Computed values

[r2SCAN+rVV10] GaInS₂Se monolayer of the α-In₂Se₃ structure type, stacked S-Ga-Se-In-S upward from the bottom, reversed form (fourfold metal above) on the polar form's lattice, polar form being the one with its fourfold metal below (remark: not checked against measurements): Ga–S separation, Ga with coordination 6 = 2.44 angstrom, Ga–Se separation, Ga with coordination 6 = 2.71 angstrom, In–S separation, In with coordination 4 = 2.50 angstrom, In–Se separation, In with coordination 4 = 2.51 angstrom